{"compound": "MnIr₃", "space_group": "Pmmn, no. 59", "method": "r²SCAN", "mean Bader charge (Mn) [e]": 0.98, "mean Bader charge (Ir) [e]": -0.33}
{"compound": "Zr₂Fe₃Ni₄", "space_group": "C2/m, no. 12", "method": "r²SCAN", "mean Bader charge (Zr) [e]": 1.58, "mean Bader charge (Fe) [e]": -0.20, "mean Bader charge (Ni) [e]": -0.64}
{"compound": "CoNi₃Pt₁₂", "space_group": "P4/mmm, no. 123", "method": "r²SCAN", "mean Bader charge (Co) [e]": 0.79, "mean Bader charge (Ni) [e]": 0.56, "mean Bader charge (Pt) [e]": -0.21}
{"compound": "Hf4Ga3Al", "space_group": "Pmm2", "method": "r²SCAN", "mean Bader charge (Hf) [e]": 1.30, "mean Bader charge (Ga) [e]": -1.62, "mean Bader charge (Al) [e]": -0.36}
{"compound": "Sc6NiRh", "space_group": "I4/mmm", "method": "r²SCAN", "mean Bader charge (Sc) [e]": 0.74, "mean Bader charge (Ni) [e]": -1.91, "mean Bader charge (Rh) [e]": -2.51}
{"compound": "ScHf₃As₄", "space_group": "I4/mmm, no. 139", "method": "r²SCAN", "mean Bader charge (Sc) [e]": 1.61, "mean Bader charge (Hf) [e]": 1.75, "mean Bader charge (As) [e]": -1.72}
{"compound": "Y₈GeTe₃S₃", "space_group": "R-3m, no. 166", "method": "r²SCAN+rVV10", "mean Bader charge (Y) [e]": 1.54, "mean Bader charge (Ge) [e]": -2.15, "mean Bader charge (Te) [e]": -1.53, "mean Bader charge (S) [e]": -1.85}
{"compound": "Na₂UNbO₆", "space_group": "P4mm, no. 99", "method": "r²SCAN+U", "mean Bader charge (Na) [e]": 0.90, "mean Bader charge (U) [e]": 2.85, "mean Bader charge (Nb) [e]": 2.84, "mean Bader charge (O) [e]": -1.25}